Computed values

With r²SCAN+rVV10 with HSE06 band edges, we obtain for HfSiO4(110) contacted by LaTe(100) (remark: this method failed a lab check: a barrier's change between two metals on one substrate) a Schottky barrier to the conduction band of 1.32 eV and a Schottky barrier to the valence band of 5.97 eV.